DFT results

With DFT (PBEsol), we obtain for Cd₃SnPb₂As₃Sb₃ (space group No. 8) a density of states within about 0.4 eV of the Fermi energy of 0.175 states/eV per atom, a Voigt–Reuss–Hill shear modulus of 14.20 GPa, a polycrystalline Young's modulus (Hill) of 38.34 GPa, a maximum phonon frequency at Γ (simulation cell) of 212.9 cm-1, an excess enthalpy over a mechanical mixture of R3m CdSnAsSb and R3m CdPbAsSb of -0.710 meV atom⁻¹ and a Voigt-Reuss-Hill Poisson ratio ν_VRH of 0.350. With MS0, we obtain for Ta₂W₂SSe₇ (space group No. 156) a density of states within about 0.4 eV of the Fermi energy of 0.350 states/eV per atom. Calculations on TiVO₄ (space group No. 109) with DFT (r2SCAN) yield a density of states within about 0.4 eV of the Fermi energy of 0.283 states/eV per atom, a spin polarization ratio near the Fermi energy of 99.85 %, a highest spin moment of any atom of 1.054 μ_B and an excess enthalpy over a mechanical mixture of Pnnm VO₂ and Pnnm TiO₂ of 21.64 meV atom⁻¹. Calculations on TiAl₂ (space group No. 141) with TPSS yield a density of states within about 0.4 eV of the Fermi energy of 0.457 states/eV per atom. Calculations on Pb substituting for As (4-fold site) in Ca2Cu4GeAs3 (space group C222) (1 in 9) with DFT (PBEsol) yield a density of states within about 0.4 eV of the Fermi energy of 0.264 states/eV per atom. With DFT (r2SCAN), we obtain for a substitutional Zr impurity at the Hf site in HfCuAl₂ (space group No. 123) (1 in 8) a density of states within about 0.4 eV of the Fermi energy of 0.351 states/eV per atom. With DFT (r2SCAN), we obtain for Sc substituting for Sb in rhombohedral Sb (space group R-3m) (6.25% Sc) a density of states within about 0.4 eV of the Fermi energy of 0.172 states/eV per atom. Calculations on SrNiGa₃ (space group No. 107) with BEEF-vdW yield a density of states within about 0.4 eV of the Fermi energy of 0.503 states/eV per atom.